| Compound | Symmetry | Case | Method | Computed band gap [eV] |
|---|---|---|---|---|
| CaRhIrSn2 (100) surface | No. 129 | 8.8 Å thick | LDA | 0.00 |
| Li2TlCl3 | No. 115 | - | HSE06 | 4.82 |
| HfZr4Al | No. 38 | - | r2SCAN | 0.00 |
| Cr2AsPS8 | No. 8 | - | HSE06 | 1.61 |